First-principles data

MoPAs (C2/m), neutral point defect Mo$_{\mathrm{As}}$, 36-atom cell | DFT (LDA) | average DOS within approximately ±0.4 eV of the Fermi level: 0.417 states/eV per atom
Fe$_2$GaSi (P4/mmm), point defect Al$_{\mathrm{Fe}}$, 1 in 16 | BEEF-vdW (remark: doubtful) | net spin magnetisation per cell: 0.002 μB
Cs$_2$KRbMg$_2$Cd$_2$Sb$_4$ (Fmm2) | DFT (PBEsol) (remark: doubtful: the gap is so narrow that the bands may be inverted) | hole eff. mass (directional harmonic avg.): 0.365 m_e
Co4PtNi (Pmm2), (110) surface, 4.1 Å film | hybrid DFT (HSE06) | theoretical energy gap: 0.0 eV
Sn3Se4 (C2/m), (001) surface, 18.6 Å film | DFT (r2SCAN) | average DOS within approximately ±0.2 eV of the Fermi level: 0.364 states/eV per atom
Fe$_6$Ga$_2$Al (C2/m), (100) surface, 3.9 Å film | hybrid DFT (HSE06) | theoretical energy gap: 0.0 eV
TaRh2Ni (P4/mmm), neutral H interstitial, 32-atom cell | r²SCAN-L | average DOS within approximately ±0.4 eV of the Fermi level: 0.627 states/eV per atom
Ba$_8$Ir$_4$Al$_3$Ga (R3m) | DFT (PBEsol) | bulk modulus: 18 GPa
CoAuIn$_3$ (P3m1) | optB88-vdW (remark: doubtful: it includes the strain energy of another functional's geometry) | formation energy: 0.1 eV atom⁻¹
Sr3Mn2O7 (I4/mmm) | r²SCAN+rVV10 (remark: not the ground state) | highest spin moment of any atom: 2.557 μB
Ir$_2$PdSn$_4$ (R$\bar{3}$m), (10$\bar{1}$1) surface, 3.6 Å film | DFT (PBEsol) | surface energy per unit area: 1.0 J m⁻²
HoPO4 (I41/amd), (110) surface, 7.3 Å film | DFT (PBEsol) | conduction band minimum below the vacuum level: 6.0 eV
TaW2MoSi8 (C2/m) | DFT (r2SCAN) | average DOS within approximately ±0.4 eV of the Fermi level: 0.197 states/eV per atom
CoZnSn (Ama2), (100) surface, 10.3 Å film | r²SCAN+rVV10 | surface energy per unit area: 1.4 J m⁻²
Sr2Au3Al4Sb (P-4m2) | r²SCAN+SOC | average DOS within approximately ±0.4 eV of the Fermi level: 0.398 states/eV per atom
Ru$_4$IrCo$_5$ (P3m1) | MACE-MPA-0 (machine-learned potential) | bulk modulus: 264 GPa
BaSrMg$_2$Bi$_4$ (I4mm) | DFT (PBEsol) (remark: without LO-TO splitting) | highest phonon wavenumber at q = 0 (without LO–TO splitting): 251 cm-1
rutile VO$_2$ (P4$_2$/mnm), (101) surface, 9.5 Å film | HSE03 | net magnetic moment μ: 0.3 Bohr magnetons per atom
clinohedrite (CaH$_2$ZnSiO$_5$), point defect F$_{\mathrm{O}}$ (site 5 of 5), 1 in 20 | hybrid DFT (HSE06) | theoretical largest energy gap near the Fermi level: 4.699 eV | theoretical HOMO-LUMO gap: 0.000 eV
BeCu$_2$Br$_4$ (I$\bar{4}$2m), (100) surface, 14.0 Å film | sX-LDA | theoretical energy gap: 4.2 eV
HfTi$_2$N$_2$ (Immm), (100) surface, 9.3 Å film | DFT (PBEsol) | WF: 3.3 eV
Mg$_2$CoBr$_6$ (P$\bar{3}$1m), freestanding sheet, 2 layers | rev-vdW-DF2 (remark: doubtful: the run may have ended in a false, metastable or unconverged electronic or spin state) | WF: 6.2 eV
TaZn3 (P4/mmm), Ga substituting for Zn (next to 4 Ta and 8 Zn), 1 in 24 | hybrid DFT (HSE06) | ΔE$_{sub}$: 0.2 eV
TlSe-type In$_{0.5}$Ga$_{0.5}$Se (I4/mcm), point defect Cd$_{\mathrm{Ga}}$, 1 in 8 | r²SCAN+SOC | average DOS within approximately ±0.4 eV of the Fermi level: 0.218 states/eV per atom
NbSn$_3$S$_7$Se (P3m1), point defect Bi$_{\mathrm{Sn}}$ (site 3 of 3), 1 in 9 | TM (remark: doubtful: it includes the strain energy of another functional's geometry) | ΔE$_{sub}$: 1.5 eV
SrZrO$_3$ (Pmc2$_1$) | BLYP | formation energy: -3.6 eV atom⁻¹; vs experiment: SrZrO3 (Pnma): formation enthalpy -1767.3 kJ/mol (298 K)
TiCu$_2$Al (P4mm), point defect Hf$_{\mathrm{Ti}}$ (site 2 of 3), 1 in 12 | DFT (r2SCAN) | ΔE$_{sub}$: 0.1 eV
GeSe$_2$ (I$\bar{4}$2d), neutral point defect V$_{\mathrm{Ge}}$, 30-atom cell, Ge-rich | DFT (r2SCAN) | E$_f$: 2.4 eV
V$_3$SnO$_8$ (P2), point defect Ta$_{\mathrm{V}}$ (site 2 of 3), 1 in 6 | DFT (r2SCAN) | average DOS within approximately ±0.4 eV of the Fermi level: 0.241 states/eV per atom | spin polarisation of the electronic states near the Fermi level: 99.89 % | net spin magnetisation per cell: 6 μB | highest spin moment of any atom: 1.386 μB
Ga$_2$PBi (I$\bar{4}$2d) | hybrid DFT (HSE06) | theoretical minimum direct band gap: 0.462 eV
SnSi10C (Pm) | hybrid DFT (HSE06) | theoretical HOMO-LUMO gap: 0.025 eV
Cu$_2$CdSiSe$_3$Te (Cm) | PET-OMat-S (machine-learned potential) | volume per atom: 24 Å^3/atom